Calculations on Ca2MgCdF8 [Pmm2] with GGA-PBEsol (remark: doubtful: it includes the strain energy of another functional's geometry) yield an energy relative to the composition-weighted average of CaCdF4 and CaMgF4 in their Pmmn forms of 5.392 meV atom⁻¹.